Computed values

compound  system  method  remark  result
AlClI* → AlI* + Cl* step on Al-terminated D0₂₃-ZrAl3(110)  -  RPBE//rev-vdW-DF2  -  Ea from the adsorbed reactant 0.29 eV
C2H2* dissociation to 2 CH* on the Al termination of Ni2Al3(10-11)  -  r2SCAN+rVV10//rev-vdW-DF2  the same calculation in rev-vdW-DF2 missed its lab check  Ea from the adsorbed reactant 1.90 eV; transition-state energy relative to the gas-phase reactant -1.20 eV
the reaction SiFI2* → SiFI* + I* on Si-terminated HfSi(210) (axes b < c < a)  -  rev-vdW-DF2  this method missed its lab check  Ea from the adsorbed reactant 0.08 eV
the reaction W(CH3)2(CH)* → W(CH3)(CH)* + CH3* on W(110)  -  RPBE//rev-vdW-DF2  an earlier saddle may be higher  Ea from the adsorbed reactant 0.60 eV
AlI3* dissociation to AlI2* + I* over Al-precovered, Al-terminated Al3Ti(110) (17.1 adatoms/nm²)  1.4 nm² of surface per periodic cell  RPBE//rev-vdW-DF2  the surface itself rearranges  Ea from the adsorbed reactant 0.01 eV
the reaction Ru(chd)(CO)* → Ru(chd)* + CO* on Ru/Si-terminated CsCl-type RuSi(110) precovered with 14.4 Si per nm²  0.97 nm² cell, chd: 1,3-cyclohexadiene  optB88-vdW//rev-vdW-DF2  the same calculation in rev-vdW-DF2 missed its lab check on clean surfaces' barriers; the surface itself rearranges; the saddle has no imaginary mode on a rigid slab  Ea from the adsorbed reactant 1.38 eV
(CH3)3CNH2* → CH3C(CH2)(CH3)NH2* + H* step on the (0001) facet of Ru precovered with 1.3 DMBD per nm²  1.59 nm² cell, dmbd: 2,3-dimethylbutadiene  optB88-vdW//rev-vdW-DF2  the same calculation in rev-vdW-DF2 missed its lab check on clean surfaces' barriers  Ea from the adsorbed reactant 0.72 eV
dissociation of adsorbed Mo(N(CH3)2)4 into adsorbed Mo(N(CH3)2)3 and adsorbed N(CH3)2 on Mo(110) carrying 14.3 Al atoms per nm²  1.75 nm² of surface per periodic cell  rev-vdW-DF2  this method missed its lab check on clean surfaces' barriers; the path may rise further; only an estimate, as no saddle converged  Ea from the adsorbed reactant 0.56 eV; transition-state energy relative to the gas-phase reactant -0.46 eV
the reaction Hf(NH2)F2* → Hf(NH)F2* + H* on Hf/N-terminated HfN(100)  -  rev-vdW-DF2  this method missed its lab check; the barrier may be too low, as DFT didn't follow the whole path  Ea from the adsorbed reactant 0.81 eV
reaction Co(acac)3* → Co(CH3C(O)CHC(CH2)O)(acac)2* + H* on Co/Si-terminated CoSi(100) precovered with 5.1 Cl per nm²  1.56 nm² cell, acac: acetylacetonate  optB88-vdW//rev-vdW-DF2  the same calculation in rev-vdW-DF2 missed its lab check on clean surfaces' barriers  Ea from the adsorbed reactant 1.77 eV; transition-state energy relative to the gas-phase reactant 0.81 eV
the reaction SiH4* → SiH3* + H* on Si-terminated Mo3Si(110) precovered with 3.0 CO per nm²  1.35 nm² cell  RPBE//rev-vdW-DF2  -  Ea from the adsorbed reactant 0.24 eV; reverse barrier height, Eb,rev, from products at infinite separation on the surface 0.05 eV; transition-state energy relative to the gas-phase reactant -0.58 eV; transition-state destabilisation relative to the clean surface, both energies referenced to the gas (positive = less stable) 0.06 eV
loss of one H atom from adsorbed CH3CHCH2 to the surface, forming CH2CHCH2* and H*, on Al-terminated NiAl(100)  -  optB88-vdW//rev-vdW-DF2  the same calculation in rev-vdW-DF2 missed its lab check  Ea from the adsorbed reactant 0.95 eV; transition-state energy relative to the gas-phase reactant -0.82 eV
Rh(CO)* → Rh* + CO* on the Rh(100) surface  -  r2SCAN+rVV10//rev-vdW-DF2  the same calculation in rev-vdW-DF2 missed its lab check  Ea from the adsorbed reactant 0.24 eV
HCOOH* → HCOO* + H* on Ir(111) precovered with 7.8 Cl/nm²  1.03 nm² of surface per periodic cell  optB88-vdW//rev-vdW-DF2  the same calculation in rev-vdW-DF2 missed its lab check on clean surfaces' barriers; the search may have missed a lower arrangement of the layer  Ea from the adsorbed reactant 1.08 eV; reverse barrier height, Eb,rev, from products at infinite separation on the surface 0.98 eV; transition-state energy relative to the gas-phase reactant 0.72 eV
elementary step CHNH* → HCN* + H* on the Al/Cu-terminated θ-CuAl2(101) surface  -  RPBE//rev-vdW-DF2  -  Ea from the adsorbed reactant 1.38 eV
Si2Cl6* → 2 SiCl3* over Si-terminated TaSi2(10-12) bearing 2.6 N(CH3)2 per nm²  1.53 nm² of surface per periodic cell  optB88-vdW//rev-vdW-DF2  the same calculation in rev-vdW-DF2 missed its lab check on clean surfaces' barriers; a lower path, on which other bonds change too, may exist; only an estimate, as no saddle converged  Ea from the adsorbed reactant 1.37 eV; transition-state energy relative to the gas-phase reactant 0.45 eV; transition-state destabilisation relative to the clean surface, both energies referenced to the gas (positive = less stable) 0.45 eV
elementary step cyclo[C(CH2CH3)CH2CH2CH2CH]* → cyclo[C(CH2CH3)CH2CH2CHCH]* + H* on the Co/Si-terminated CoSi2(110) surface  -  rev-vdW-DF2  this method missed its lab check  Ea from the adsorbed reactant 0.76 eV; transition-state energy relative to the gas-phase reactant -0.44 eV
the reaction SiH2I2* → SiHI2* + H* on Si-terminated NiSi2(111) precovered with 1.7 PF3 per nm²  1.15 nm² cell  rev-vdW-DF2  this method missed its lab check on clean surfaces' barriers; an adsorbed state may be short-lived  Ea from the adsorbed reactant 0.59 eV; reverse barrier height, Eb,rev, from products at infinite separation on the surface 1.62 eV
the reaction SiH2SiH2* → 2 SiH2* on Sc/Si-terminated ScSi(010) (axes c < a < b)  -  r2SCAN+rVV10//rev-vdW-DF2  the same calculation in rev-vdW-DF2 missed its lab check  Ea from the adsorbed reactant 0.73 eV
iodine loss from adsorbed SiFI2 (SiFI2* → SiFI* + I*) on the Ni/Si-terminated NiSi(010) slab with bulk axes b < a < c  -  r2SCAN+rVV10//rev-vdW-DF2  the same calculation in rev-vdW-DF2 missed its lab check  Ea from the adsorbed reactant 0.09 eV
F-transfer step from adsorbed SiF4 to the Pt(111) surface, SiF4* → SiF3* + F*  -  r2SCAN+rVV10//rev-vdW-DF2  the same calculation in rev-vdW-DF2 missed its lab check  Ea from the adsorbed reactant 1.00 eV; transition-state energy relative to the gas-phase reactant 0.67 eV
reaction TiCpCl3* → TiCl3* + (Cp)* on Si-terminated C54-TiSi2(111) precovered with 3.3 (Cp) per nm²  1.82 nm² of surface per periodic cell  RPBE//rev-vdW-DF2  only an estimate, as no saddle converged; the reactant is unbound in this method, so this means little  Ea from the adsorbed reactant 2.82 eV
the reaction Al(EtCp)Cl2* → Al(EtCp)Cl* + Cl* on Al/Ir-terminated IrAl(110)  -  rev-vdW-DF2  this method missed its lab check; an adsorbate's ring lies on the surface, and has nearly left its metal  Ea from the adsorbed reactant 0.43 eV
AlCl3* dissociation to AlCl2* + Cl* on the RuAl(110) surface exposing both Al and Ru  -  rev-vdW-DF2  this method missed its lab check; it probably has a faster way to split  Ea from the adsorbed reactant 0.11 eV; transition-state energy relative to the gas-phase reactant -2.19 eV
the reaction SiI3CH3* → SiI2CH3* + I* on Si-terminated Mo5Si3(110)  -  RPBE//rev-vdW-DF2  DFT didn't follow the whole path; the reactant is unbound in this method, so this means little  Ea from the adsorbed reactant 0.32 eV
SiH2I2* → SiHI2* + H* on Cl-precovered, Si-terminated NbSi2(10-12) (9.1 Cl/nm²)  1.53 nm² of surface per periodic cell  RPBE//rev-vdW-DF2  the surface itself rearranges; the layer rearranges into a lower form than its reference; it may split as it lands; the layer has a lower arrangement that the search missed; counts from the reactant's rearranged layer; the top may be too high, as its layer is in a higher form than the reactant's; the search may have missed a lower arrangement of the layer; may include a further rebuilding of the surface; the reactant is unbound in this method, so this means little  Ea from the adsorbed reactant 2.56 eV
CF2C(O)CHC(CF)O* → CC(O)CHC(CF2)O* + F* on η2-CuAl(001) (Al/Cu-terminated, axis convention b < c < a)  -  optB88-vdW//rev-vdW-DF2  the same calculation in rev-vdW-DF2 missed its lab check  Ea from the adsorbed reactant 0.42 eV
the reaction Mo(N(CH3)2)4* → Mo(CH3NCH2)(N(CH3)2)3* + H* on Si-terminated tetragonal MoSi2(112) precovered with 4.8 H per nm²  1.65 nm² cell  rev-vdW-DF2  this method missed its lab check on clean surfaces' barriers; the surface itself rearranges  Ea from the adsorbed reactant 0.96 eV
decomposition of CHCCHCC* to CCCHCC* + H* over Al/Co-terminated CoAl(110) in the presence of preadsorbed atomic oxygen (4.4 atoms/nm²)  0.91 nm² of surface per periodic cell  rev-vdW-DF2  this method missed its lab check on clean surfaces' barriers; the layer rearranges into a lower form than its reference; counts from the reactant's rearranged layer  Ea from the adsorbed reactant 0.61 eV; reverse barrier height, Eb,rev, from products at infinite separation on the surface 0.98 eV
the reaction ScCp3* → Sc(cyclo[CCHCHCHCH])Cp2* + H* on Al/Sc-terminated Al3Sc(111) precovered with 6.9 CH3 per nm²  2.03 nm² cell  rev-vdW-DF2  this method missed its lab check on clean surfaces' barriers; the surface itself rearranges; the layer rearranges into a higher form than its reference, and a lower one may exist  Ea from the adsorbed reactant 1.27 eV; transition-state energy relative to the gas-phase reactant 0.67 eV
reaction SiH3CH3* → CH3* + SiH3* on Si-terminated PtSi(011) (axes b < a < c) precovered with 15.8 Si per nm²  1.58 nm² of surface per periodic cell  RPBE//rev-vdW-DF2  the search may have missed a lower arrangement of the layer; the reactant is unbound in this method, so this means little  Ea from the adsorbed reactant 1.95 eV